Calculated properties

Compound, Space group, Case, Theory, Remark, Total (electronic + ionic) dielectric constant
Ca4Bi2O, I4/mmm, +1.5% shear strain between [100] and [001], r²SCAN+D3(BJ)-ATM, -, 25.7
CaBaSbF, P4/nmm, -, GGA-PBEsol, doubtful, 16.9
Ca₃Sr₃SiS₈, R-3m, -, r²SCAN, -, 10.7
TiHfN₂O, I4mm, (110) plane strained biaxially by +0.8%, GGA-PBEsol, doubtful, 26.0